H_i near the o-HfO2(100)/a-SiO2 interface (2.8 Å into the amorphous SiO2 from interface 2, bonded to 1 O at charge +1, bonded to 1 Hf + 1 Si at charge -1) was studied in HSE06 hybrid DFT (remark: one site in one model; its depth differs with its charge; this method missed its lab check), where its (+1/-1) charge transition level above the VBM of orthorhombic HfO2 equals 4.33 eV, its depth of the (+1/-1) trap level below the conduction band edge of orthorhombic HfO2 equals 1.70 eV, its (+1/-1) charge transition level above the a-SiO2 VBM equals 4.79 eV and its (+1/-1) charge transition level below the CBM of amorphous SiO2 equals 2.68 eV.